{"formula": "BaIrSi", "sg": "P4/nmm, tetragonal", "xc": "the Boltzmann equation for a metal (on r²SCAN's electron-phonon coupling, with PBEsol's spin-orbit correction)", "remark": "relaxed again to a c axis 7% longer than its try's", "conduction-electron mean free path at 300 K calculated with r2SCAN plus any correction for spin-orbit interaction [nm]": 6.9, "ρph(300 K) from r2SCAN with any SOC correction [μΩ·cm]": 47.43}
{"formula": "Mg₂ScZn", "sg": "I4/mmm, tetragonal", "xc": "phonons alone in r²SCAN, at 300 K", "conduction-electron mean free path at 300 K calculated with r2SCAN plus any correction for spin-orbit interaction [nm]": 13.9, "ρph(300 K) from r2SCAN with any SOC correction [μΩ·cm]": 15.68}
{"formula": "GaGeSr", "sg": "P6₃/mmc, hexagonal", "xc": "phonons alone in r²SCAN, at 300 K", "conduction-electron mean free path at 300 K calculated with r2SCAN plus any correction for spin-orbit interaction [nm]": 3.0, "ρph(300 K) [μΩ·cm]": 105.36}
{"formula": "NiScSi", "sg": "Pnma, orthorhombic", "xc": "phonons alone in r²SCAN, at 300 K", "conduction-electron mean free path at 300 K calculated with r2SCAN plus any correction for spin-orbit interaction [nm]": 5.4, "ρph(300 K) [μΩ·cm]": 35.83}
{"formula": "CdPdSm", "sg": "P6̄2m, hexagonal", "xc": "phonons alone in r²SCAN, at 300 K", "conduction-electron mean free path at 300 K calculated with r2SCAN plus any correction for spin-orbit interaction [nm]": 4.0, "ρph(300 K) from r2SCAN with any SOC correction [μΩ·cm]": 52.32}
{"formula": "RuTa₄W₃", "sg": "Pmmm, orthorhombic", "xc": "the Boltzmann equation for a metal (on r²SCAN's electron-phonon coupling, with PBEsol's spin-orbit correction)", "conduction-electron mean free path at 300 K calculated with r2SCAN plus any correction for spin-orbit interaction [nm]": 16.9, "ρph(300 K) from r2SCAN with any SOC correction [μΩ·cm]": 8.04, "r2SCAN square-wire resistivity ρ (w = 8 nm, T = 300 K, any SOC correction included) [μΩ·cm]": 20.6, "Drude transport lifetime τtr at T = 300 K [fs]": 20.8, "ρ_max/ρ_min over directions (r2SCAN, SOC-corrected where applicable)": 1.29, "phonon-limited resistivity at 300 K along the most conductive direction (r2SCAN, with any spin-orbit correction) [μΩ·cm]": 7.05}
{"formula": "Sm3ZnO", "sg": "Cmcm", "xc": "phonons alone in r²SCAN, at 300 K", "conduction-electron mean free path at 300 K calculated with r2SCAN plus any correction for spin-orbit interaction [nm]": 2.5, "ρph(300 K) from r2SCAN with any SOC correction [μΩ·cm]": 97.35}
{"formula": "Zr6PdBi2", "sg": "P-62m", "xc": "the Boltzmann equation for a metal (on r²SCAN's electron-phonon coupling, with PBEsol's spin-orbit correction)", "conduction-electron mean free path at 300 K calculated with r2SCAN plus any correction for spin-orbit interaction [nm]": 3.8, "ρph(300 K) from r2SCAN with any SOC correction [μΩ·cm]": 53.16, "r2SCAN square-wire resistivity ρ (w = 8 nm, T = 300 K, any SOC correction included) [μΩ·cm]": 27.1, "electron Drude lifetime τD at T = 300 K from r2SCAN, with spin–orbit correction if any [fs]": 9.3, "electrical resistivity anisotropy ratio (max/min)": 6.78, "smallest principal value of the phonon-limited resistivity tensor at 300 K [μΩ·cm]": 22.94}
{"formula": "Ti3SiO", "sg": "Cmcm", "xc": "phonons alone in r²SCAN, at 300 K", "conduction-electron mean free path at 300 K calculated with r2SCAN plus any correction for spin-orbit interaction [nm]": 7.2, "ρph(300 K) [μΩ·cm]": 30.14}
{"formula": "LaMg₄Y", "sg": "F4̄3m, cubic", "xc": "phonons alone in r²SCAN, at 300 K", "conduction-electron mean free path at 300 K calculated with r2SCAN plus any correction for spin-orbit interaction [nm]": 3.1, "ρph(300 K) [μΩ·cm]": 67.37}
{"formula": "BIr₆Ti₂", "sg": "Fm3̄m, cubic", "xc": "the Boltzmann equation for a metal (on r²SCAN's electron-phonon coupling, with PBEsol's spin-orbit correction)", "conduction-electron mean free path at 300 K calculated with r2SCAN plus any correction for spin-orbit interaction [nm]": 7.9, "ρph(300 K) [μΩ·cm]": 19.32, "r2SCAN square-wire resistivity ρ (w = 8 nm, T = 300 K, any SOC correction included) [μΩ·cm]": 36.5, "electron Drude lifetime τD at T = 300 K from r2SCAN, with spin–orbit correction if any [fs]": 14.4, "ρ_max/ρ_min over directions (r2SCAN, SOC-corrected where applicable)": 1.00, "phonon-limited resistivity at 300 K along the most conductive direction (r2SCAN, with any spin-orbit correction) [μΩ·cm]": 19.32}
{"formula": "AsS₄Sc₄", "sg": "I4/m, tetragonal", "xc": "phonons alone in r²SCAN, at 300 K", "conduction-electron mean free path at 300 K calculated with r2SCAN plus any correction for spin-orbit interaction [nm]": 8.5, "ρph(300 K) [μΩ·cm]": 36.74}
{"formula": "YHf2N3", "sg": "P-3m1", "xc": "the Boltzmann equation for a metal (on r²SCAN's electron-phonon coupling, with PBEsol's spin-orbit correction)", "conduction-electron mean free path at 300 K calculated with r2SCAN plus any correction for spin-orbit interaction [nm]": 6.9, "ρph(300 K) from r2SCAN with any SOC correction [μΩ·cm]": 15.62, "r2SCAN square-wire resistivity ρ (w = 8 nm, T = 300 K, any SOC correction included) [μΩ·cm]": 28.5, "electron Drude lifetime τD at T = 300 K from r2SCAN, with spin–orbit correction if any [fs]": 6.8, "electrical resistivity anisotropy ratio (max/min)": 1.05, "smallest principal value of the phonon-limited resistivity tensor at 300 K [μΩ·cm]": 15.11}
{"formula": "Y3RuCu2", "sg": "P4/mmm", "xc": "phonons alone in r²SCAN, at 300 K", "conduction-electron mean free path at 300 K calculated with r2SCAN plus any correction for spin-orbit interaction [nm]": 7.5, "ρph(300 K) from r2SCAN with any SOC correction [μΩ·cm]": 18.72}
{"formula": "Zr5Al2C3", "sg": "R-3m", "xc": "phonons alone in r²SCAN, at 300 K", "conduction-electron mean free path at 300 K calculated with r2SCAN plus any correction for spin-orbit interaction [nm]": 7.9, "ρph(300 K) from r2SCAN with any SOC correction [μΩ·cm]": 29.87}
{"formula": "PbSc₄Se₃", "sg": "I4/mmm, tetragonal", "xc": "the Boltzmann equation for a metal (on r²SCAN's electron-phonon coupling, with PBEsol's spin-orbit correction)", "conduction-electron mean free path at 300 K calculated with r2SCAN plus any correction for spin-orbit interaction [nm]": 4.0, "ρph(300 K) from r2SCAN with any SOC correction [μΩ·cm]": 49.15, "r2SCAN square-wire resistivity ρ (w = 8 nm, T = 300 K, any SOC correction included) [μΩ·cm]": 60.2, "electron Drude lifetime τD at T = 300 K from r2SCAN, with spin–orbit correction if any [fs]": 7.3, "electrical resistivity anisotropy ratio (max/min)": 1.13, "smallest principal value of the phonon-limited resistivity tensor at 300 K [μΩ·cm]": 45.45}